Computed values

| Compound | Space group | System | Functional | Result |
|---|---|---|---|---|
| NbTi₂InB | P4/mmm | on the lattice of HfTi2InB | TM | N(E) within ~0.2 eV of EF 0.758 states/eV per atom |
| SrPbCu2P2 | P-3m1 | on the lattice of SrPbCu2As2 | DFT-LDA | N(E) within ~0.2 eV of EF 0.205 states/eV per atom |
| MoRu₃ | Pmmn | - | HSE | N(E) within ~0.2 eV of EF 0.751 states/eV per atom |
| L21 Rh₂CuSn | - | - | DFT-LDA | N(E) within ~0.2 eV of EF 0.386 states/eV per atom; average vF 5.267 10⁵ m/s |